DFT results

- CuPd(110)/A-type sesquioxide-type La2O3(0001): r2SCAN+rVV10 film–substrate separation 1.96 Å
- Gd2Ti2O7(100)/Ag2BaSnS4(001) heterojunction: r2SCAN+rVV10 with HSE06 band edges (remark: 4f levels left out) hole barrier from Gd2Ti2O7 into Ag2BaSnS4 -2.33 eV, electron barrier from Ag2BaSnS4 into Gd2Ti2O7 0.84 eV
- CdxZn1−xO (x = 0.125)–ZnO heterointerface, coherently strained to (0001)-oriented ZnO: HSE06+SOC (remark: this method failed a lab check: barrier for holes) hole barrier from Cd0.125Zn0.875O into ZnO 0.075 eV
- Ti3Pt5 deposited on ZnO(10-10): r2SCAN with HSE06 band edges (remark: this method failed its lab check) Ec − EF at the interface -0.18 eV, EF − Ev at the interface 2.67 eV
- Ibam Na3AgO2(110) on Fm-3m GeTe(100): r2SCAN+rVV10 ideal work of separation 0.84 J/m^2, shortest film–substrate distance 1.82 Å, interface dipole potential -1.90 eV
- Mo(110) on MgO(110) (rock salt structure): r2SCAN+rVV10 (remark: this method failed a lab check: a work of adhesion's change between two substrates) ideal work of separation 2.07 J/m^2, work of adhesion (lesser of the work of separation and twice the metal surface energy) 2.07 J/m^2, contact angle 113 deg
- BaxSr1−xZrO3 (x = 0.5)–SrHfO3 heterointerface, coherently strained to (001)-oriented SrHfO3: a dielectric-dependent hybrid+SOC hole barrier from Ba0.5Sr0.5ZrO3 into SrHfO3 0.082 eV, calculated energy gap of Ba0.5Sr0.5ZrO3 5.548 eV, calculated energy gap of SrHfO3 6.437 eV
- CsAu(110)/AgGaS2(101) heterojunction: r2SCAN+rVV10 with HSE06 band edges hole barrier from CsAu into AgGaS2 0.92 eV, electron barrier from AgGaS2 into CsAu -0.28 eV
- substitutional Cd impurity (Al or Ga site) at the AlAs/GaAs(001) interface, 1.56×10¹⁴ per cm²: r²SCAN substitutional impurity energy on the gallium site in the bulk region of GaAs, referenced to the principal interface site -0.03 eV, E(Ga site, 8th atomic layer of GaAs) − E(main interface site) -0.03 eV, ΔE vs. main interface site (Ga site, GaAs atomic layer 4) 0.00 eV, site energy when replacing gallium in the second atomic layer of GaAs, with the main interface site taken as zero 0.00 eV, energy on the Al site in the first atomic layer of AlAs relative to the main interface site 0.00 eV, substitutional impurity energy on the aluminum site in the bulk region of AlAs, referenced to the principal interface site 0.07 eV
- Zn2SnO4(010) [spinel (110)] on top of TiS3(001): r2SCAN+rVV10 ideal work of separation 0.46 J/m^2, shortest film–substrate distance 2.88 Å, interface dipole potential 0.80 eV
- In2Ge2O7(010) on top of tetragonal HfO2(001): r2SCAN+rVV10 ideal work of separation 1.73 J/m^2, shortest film–substrate distance 2.07 Å, interface dipole potential -0.68 eV
- In0.8125Al0.125Ga0.0625As–InAs heterointerface, coherently strained to (001)-oriented InAs: HSE06+SOC electron barrier from In0.8125Al0.125Ga0.0625As into InAs -0.158 eV, hole barrier from In0.8125Al0.125Ga0.0625As into InAs -0.014 eV, calculated energy gap of In0.8125Al0.125Ga0.0625As 0.472 eV, calculated energy gap of InAs 0.300 eV
- I41/amd YSi2(001) on Fm-3m LiCl(100): r2SCAN+rVV10 shortest film–substrate distance 2.80 Å, interface dipole potential 0.85 eV
- Mo2B deposited on GaAs(110): r2SCAN with HSE06 band edges (remark: this method failed its lab check) Ec − EF at the interface 0.53 eV, EF − Ev at the interface 0.69 eV
- interfacial Pt_Ti in the C49-TiSi2(131)/Si(111) contact, 1.3×10¹⁴ per cm²: HSE (remark: another sort of site lies lower; an idealized interface; the same calculation in r2SCAN failed its lab check) energy difference ΔE for Si-site substitution in the first Si atomic layer, measured from the main interface site -0.76 eV, energy difference between the substitutional Ti site in the first atomic layer of C49-TiSi2 and the main interface site (former minus latter) 0.00 eV, E_bulk − E_interface for a substitutional dopant on the Ti site of C49-TiSi2, with E_interface taken at the main interface site 2.26 eV
- Mo(110) on top of Li3TaO4(001): r2SCAN+rVV10 (remark: this method failed a lab check: work of separation) ideal work of separation 1.41 J/m^2